Computed values

Q: What does r2SCAN+rVV10//rev-vdW-DF2 give for protonation of adsorbed acac by CH3CH2OH* to form Hacac* and CH3CH2O* on Ru(0001) (Hacac: acetylacetone (enol), acac: acetylacetonate) (remark: the same calculation in rev-vdW-DF2 missed its lab check)?
A: The activation barrier from the separately adsorbed reactants is 0.15 eV.

Task: estimate the rev-vdW-DF2 result for conversion of surface-bound cyclo[C(CH2CH3)(O)CHCHCHCHCH] to cyclo[C(CH2CH3)(O)CCHCHCHCH] by O adatoms, with OH* as co-product, on Mo(321) (remark: this method missed its lab check).
Answer: activation barrier from the separately adsorbed reactants 1.52 eV